Computed values

Calculations on Hg13Bi2Se9Te6 (P1) (close pair) with HSE06 hybrid DFT yield a theoretical energy gap between occupied and unoccupied states of 0.051 eV.